Simulation summary

ordered LiTa₀.₅Nb₀.₅O₃ [#146], [0001] axis strained uniaxially by +1% | HSE06@PBE | calculated band gap: 5.44 eV
LaLuO₃ [#167], 4 GPa | GGA-PBEsol | a-axis length: 5.904 Å | cell length c: 14.05 Å | theoretical density: 8.503 g/cc | average distance from each atom to its closest neighbor: 2.194 Å | minimum nearest-neighbour distance for Lu: 2.169 Å
CoNiGeSi [#99] | GGA-PBEsol (remark: doubtful) | density of electronic states g(E) within roughly 0.2 eV on either side of the Fermi level: 0.492 states/eV per atom
AlB2-type NbB₂ | LDA | density of electronic states g(E) within roughly 0.2 eV on either side of the Fermi level: 0.327 states/eV per atom | average Fermi velocity: 8.356 10⁵ m/s